Calculated properties

When double perovskite LiLa2MoO6 is calculated with r²SCAN+U, the one-dimensional rms displacement of Li atoms at 0 K is 0.091 Å, the one-dimensional rms displacement of La atoms at 0 K is 0.035 Å, the one-dimensional rms displacement of Mo atoms at 0 K is 0.032 Å and the one-dimensional rms displacement of O atoms at 0 K is 0.059 Å.
When NbSe2Cl2 (P-1) (T = 600 K) is calculated with r²SCAN+rVV10, the lattice thermal conductivity along the a axis is 2.4 W/(m·K), the κ_lat (b axis) is 3.4 W/(m·K) and the κ_L,c is 0.97 W/(m·K).
We ran r²SCAN+U on alpha-MnO2 and found that its √⟨u_c²⟩ of Mn at 298 K is 0.049 Å, its square root of the mean-square displacement (MSD) of Mn along an axis normal to c at 298 K is 0.060 Å, its √⟨u_c²⟩ of O at 298 K is 0.061 Å and its square root of the mean-square displacement (MSD) of O along an axis normal to c at 298 K is 0.073 Å.
When valence-band holes in RhPO4 (Imma) is calculated with r²SCAN with spin–orbit coupling (remark: The undoped crystal's own electrons and holes change the coefficient by 10 μV/K or more up to 10¹⁸ per cm³ at 900 K, and the second set's often at heavier doping and lower temperature too. Those values hang on the gap, and on giving electrons and holes the same relaxation time. r2SCAN usually makes a gap too narrow. HSE06 gives these bands a gap of 3.14 eV), the 600 K Seebeck coefficient when doped to 1e+18 carriers per cubic centimeter is 744 μV/K, the 600 K Seebeck coefficient when doped to 1e+19 carriers per cubic centimeter is 545 μV/K, the 600 K Seebeck coefficient when doped to 1e+20 carriers per cubic centimeter is 348 μV/K and the 600 K Seebeck coefficient when doped to 1e+21 carriers per cubic centimeter is 155 μV/K.